Computed values

Crystal & Symmetry & Case & Method & Remark & Defect formation energy [eV] \\
\hline
In$_{7}$GaSe$_{6}$S$_{2}$ & P3m1 & Ga$_\text{In}$ (q = 0) (site 7 of 7), 48-atom host supercell, chemical potentials taken from the elemental phases & LDA & doubtful: it includes the strain energy of another functional's geometry & -0.05 \\
LaRhGa$_{5}$ & P4/mmm & V$_\text{La}$ (q = 0), 28-atom host supercell, chemical potentials taken from the elemental phases & r2SCAN+SOC & doubtful: it includes the strain energy of another functional's geometry & 3.54 \\
Zr4IrGa & I422 & neutral B interstitial, 24-atom cell, from the pure elements & HSE06 & doubtful: it includes the strain energy of another functional's geometry & 0.12 \\
Ti$_{5}$Te$_{4}$ & I4/m & V$_\text{Ti}$ (q = 0) (12-fold site), 27-atom simulation cell, Ti-rich chemical potentials & LDA & doubtful: it includes the strain energy of another functional's geometry & 1.98 \\